DFT results

La2MgPtSe5 (Pc) | r2SCAN+rVV10 | magnetic moment 0.00 Bohr magnetons per atom
LiTcO4 (F-43m) | DFT-r2SCAN | magnetic moment 0.00 Bohr magnetons per atom
orthorhombic lanthanum iron phosphide LaFe5P3 (Cmcm) | DFT-PBEsol | magnetic moment 0.00 Bohr magnetons per atom
hexagonal Co-Ni-Pd compound Co15Ni2Pd (P-62m) | DFT-r2SCAN | magnetic moment 1.58 Bohr magnetons per atom
LiLa2In3 (P6/mmm) | DFT-r2SCAN | magnetic moment 0.14 Bohr magnetons per atom
hexagonal strontium yttrium zinc oxide SrY2ZnO5 (P63/mmc) | DFT-r2SCAN | magnetic moment 0.00 Bohr magnetons per atom
orthorhombic palladium silicide Pd8Si (Pmmn) | DFT-r2SCAN | magnetic moment 0.00 Bohr magnetons per atom
ZnAl2SiO6 (P21/c) | DFT-r2SCAN | magnetic moment 0.00 Bohr magnetons per atom
Fe24AsS23 (P4mm) | DFT-r2SCAN | magnetic moment 0.00 Bohr magnetons per atom
trigonal strontium tantalum phosphide Sr4TaP (P-3m1) | DFT-r2SCAN | magnetic moment 0.16 Bohr magnetons per atom
CaPd5C3 (P4/mmm) | DFT-r2SCAN | magnetic moment 0.00 Bohr magnetons per atom
Ba4Ti3V(BO3)8 (R-3c) | r2SCAN+rVV10 (remark: the magnetic order is undecided) | magnetic moment 0.03 Bohr magnetons per atom
monoclinic calcium lutetium silver telluride CaLuAgTe3 (P21/m) | r2SCAN+rVV10 | magnetic moment 0.00 Bohr magnetons per atom
hexagonal calcium gold antimonide CaAuSb (P63mc) | r2SCAN+rVV10 | magnetic moment 0.00 Bohr magnetons per atom
orthorhombic chromium tin germanide Cr2SnGe (Pmc21) | DFT-r2SCAN | magnetic moment 0.00 Bohr magnetons per atom
Ga(HF2)F2 (Immm) | r2SCAN+rVV10 | magnetic moment 0.00 Bohr magnetons per atom
tetragonal mercury cadmium sulfide HgCd4S5 (I-4) | r2SCAN+rVV10 | magnetic moment 0.00 Bohr magnetons per atom
rhombohedral Ni-Pd compound Ni3Pd2 (R-3m) | DFT-PBEsol | magnetic moment 0.55 Bohr magnetons per atom
CrRu4Ga3 (I4/mmm) | DFT-PBEsol (remark: the magnetic order is undecided) | magnetic moment 0.12 Bohr magnetons per atom
orthorhombic Ti2GeO5 (Imma) | r2SCAN+U+rVV10 | magnetic moment 0.00 Bohr magnetons per atom
orthorhombic NiBSb2 (Cmcm) | r2SCAN+rVV10 | magnetic moment 0.00 Bohr magnetons per atom
rhombohedral gold tin telluride AuSnTe3 (R3m) | r2SCAN+rVV10 | magnetic moment 0.00 Bohr magnetons per atom
tetragonal MoO5P (P4/n) | r2SCAN+U (remark: the magnetic order is undecided) | magnetic moment 0.14 Bohr magnetons per atom
tetragonal yttrium cadmium sulfide Y2CdS4 (I-4m2) | DFT-r2SCAN | magnetic moment 0.00 Bohr magnetons per atom